monoclinic hafnia, Rh in an interstitial position (Rh<sub>i</sub>), charge -1, atom: O with 1 Rh at 2.02 Å and 3 Hf at 2.10 to 2.19 Å, 2.0 Å from the defect by DFT (r2SCAN) => Bader charge of O (ground state) -1.21 e, change in the Bader charge of O (from the perfect crystal) 0.08 e
α-quartz silica, pair made of a vacancy on the Si sublattice and a substitutional P impurity at the Si site (V<sub>Si</sub>–P<sub>Si</sub>), q = -3 by DFT (r2SCAN) => Bader charge of O (one atom 1.0 Å from the defect's centre) -1.61 e, Bader charge of Si (mean over 2 atoms 1.8 Å from the defect's centre) 3.23 e, Bader charge of O (one atom 2.0 Å from the defect's centre) -1.60 e, Bader charge of O (one atom 2.4 Å from the defect's centre) -1.60 e, Bader charge of O (one atom 2.9 Å from the defect's centre, the lower in value of 2 sorts there) -1.54 e, Bader charge of O (one atom 2.9 Å from the defect's centre, the higher in value of 2 sorts there) -1.45 e
a-Al<sub>2</sub>O<sub>3</sub> (7.2 OH/nm²), surface O atom (bonded to H and 2 Al; donating an H bond to Cl; 2.4 Å below the adsorbate-free surface's top heavy atom) beside reacted SiMe3Cl (split into C3H9Si (on O) and Cl (with no bond to the surface)), adsorbed at an areal density of 0.90/nm² by r2SCAN on r2SCAN+rVV10 geometries (remark: one small patch, and a learned potential made the glass; the surface is metastable, as it has a lower form; other products may be lower) => Bader charge of O (ground state) -1.53 e, Bader charge of O (with the core hole, counting its charge) -0.92 e